- N_O defect in a-In-Ga-Zn-O with a cation ratio of In:Ga:Zn = 1:2:1, at an O site originally bonded to Ga at 1.88 Å, Zn at 2.03 Å, Zn at 2.12 Å, In at 2.32 Å: HSE06 (relaxed in HSE06) (remark: a learned potential made the glass; not checked against measurements, and a related check on crystals missed; one site in one model) transition level below conduction band (+1/0) 1.19 eV, transition level below conduction band (0/-1) 1.67 eV, transition level above valence band (+1/-1) 1.34 eV, transition level above valence band (+1/0) 1.57 eV, transition level above valence band (0/-1) 1.10 eV
- interstitial H in non-crystalline Ga-Zn oxide of metal ratio Ga:Zn = 2:1, 168-atom sample no. 7: HSE06 (relaxed in HSE06) (remark: a learned potential made the glass; not checked against measurements; the RPA puts such levels lower in energy) transition level below conduction band (+1/-1, between each charge's most stable site, counting only the hydride at -1) -0.23 eV, transition level below conduction band (+1/-1, between each charge's most stable site) -0.15 eV